DFT results

crystal	space group	case	theory	result
Al2AsIn2N3	Pmm2	keeping the Ga2Al2N3As lattice	r²SCAN	⟨dNN⟩ 1.968 Å; mean distance between the In site and its first-shell neighbors 2.083 Å
BaGe3Pd	I4mm	uniaxial strain ∥ [110]: -3%	HISS	calculated band gap Eg 0.0 eV